* gas-phase reaction SnH3(iBu) → SnH2 + isobutane: ωB97M(2)//PBE0-D3(BJ) (remark: not checked against measurements) enthalpy of activation at 298 K (one step) 231.3 kJ/mol
* surface reaction SiHBr2_ads → SiBr2_ads + H_ads on single-crystal Mo(111): harmonic transition-state theory on RPBE//rev-vdW-DF2 (remark: the path may rise further; only an estimate, as no saddle converged; further bonds break past the saddle) 200 °C forward rate constant, log10(k/s⁻¹) 10.9, 300 °C forward rate constant, log10(k/s⁻¹) 11.3, 400 °C forward rate constant, log10(k/s⁻¹) 11.7, log10 kb (s⁻¹ per site, unit coverages) at 300 °C 7.7
* stepped Rh(211) with one Rh atom at a depth of 4.5 Å replaced by Cu: RPBE on rescaled rev-vdW-DF2 geometries (remark: the same calculation in rev-vdW-DF2 missed its lab check on pure metals) substitution energy E_sub (Cu on the Rh site, elemental solid reference states) 0.37 eV
* SrCd (Pm-3m), r2SCAN structure: PBEsol + Boltzmann transport with a constant relaxation time (remark: the same calculation in r2SCAN missed its lab check on Hall coefficients for a constant mean free path) 295 K ordinary Hall coeff. (low field, − for electrons, + for holes) 0.875 ×10⁻¹⁰ m³/C